Simulation summary

Calculations on LuHI2 in No. 194 with PET-OMat-S+D3(BJ) (machine-learned potential) (remark: without LO-TO splitting) yield a highest Γ-point phonon frequency of 927 cm-1. Calculations on CoPt5Cu4 in No. 123 with GGA-PBEsol (remark: without LO-TO splitting) yield a highest Γ-point phonon frequency of 258 cm-1. Calculations on GaBPAs in No. 160 ((0001) biaxial strain, ε = +2.4%) with PET-MAD-S 1.6 (machine-learned potential) (remark: without LO-TO splitting) yield a highest Γ-point phonon frequency of 693 cm-1. Calculations on Sr2AuO2I in No. 166 with vdW-DF (remark: without LO-TO splitting) yield a highest Γ-point phonon frequency of 523 cm-1. Calculations on Ti3CrC4 in No. 166 with SevenNet-0 (machine-learned potential) (remark: without LO-TO splitting) yield a highest Γ-point phonon frequency of 681 cm-1. Calculations on H3Se2 in No. 1 with PET-OMAD-S+D3(BJ) (machine-learned potential) (remark: without LO-TO splitting) yield a highest Γ-point phonon frequency of 2184 cm-1. With GGA-PBEsol, we obtain for Sc3AsS3 in Cm (remark: without LO-TO splitting) a highest Γ-point phonon frequency of 400 cm-1. With EAM (force field), we obtain for Ti3MoCu2 in P-3m1 (remark: without LO-TO splitting) a highest Γ-point phonon frequency of 273 cm-1. With EAM (force field), we obtain for Ti2Mo5 in No. 12 (remark: without LO-TO splitting) a highest Γ-point phonon frequency of 292 cm-1. With EAM (force field), we obtain for Ti4CoCu3 in I4mm (remark: without LO-TO splitting) a highest Γ-point phonon frequency of 283 cm-1. Calculations on MoRhCo in No. 11 with GGA-PBEsol (remark: without LO-TO splitting) yield a highest Γ-point phonon frequency of 271 cm-1. Calculations on ordered InP0.375Sb0.625 in No. 156 with PET-OMAD-S (machine-learned potential) (remark: without LO-TO splitting) yield a highest Γ-point phonon frequency of 303 cm-1. Calculations on Rh8Ge in I4/mmm with PET-OMat-S (machine-learned potential) (remark: without LO-TO splitting) yield a highest Γ-point phonon frequency of 212 cm-1. Calculations on CdTiSeO6 in No. 163 with GGA-PBEsol (remark: without LO-TO splitting) yield a highest Γ-point phonon frequency of 703 cm-1. With SevenNet-l3i5 (machine-learned potential), we obtain for CuGaOTe in No. 129 (remark: without LO-TO splitting) a highest Γ-point phonon frequency of 485 cm-1. Calculations on Ta3Ru3GeSi2 in P-62m with GGA-PBEsol (remark: without LO-TO splitting) yield a highest Γ-point phonon frequency of 414 cm-1.